First-principles data

[DFT (PBEsol)] WIr, (110) film, about 8 Å thick ({100} on the underlying cubic axes), with Pt for the outermost Ir: electron work function = 4.81 eV